Calculated properties

r2SCAN0 run on K2SO4 (Pnma) (remark: the highest polar mode's) finished: ωTO(Γ) = 1218 cm⁻¹
vdW-DF2 run on rock-salt MnO (Fm-3m) finished: ωTO(Γ) = 148 cm⁻¹ [expt.: zone-centre TO phonon = 268 cm⁻¹ (298 K, infrared absorption)]
r2SCAN+rVV10 run on cesium silver bismuth bromide (Cs2AgBiBr6) (Fm-3m) (remark: the highest polar mode's) finished: ωTO(Γ) = 150 cm⁻¹
r2SCAN0 run on rock-salt PbSe (Fm-3m) (remark: negative for an imaginary frequency, though too near zero to be told from a real one) finished: ωTO(Γ) = -10.6 cm⁻¹ [expt.: zone-centre TO phonon = 5.5 meV (rock-salt)]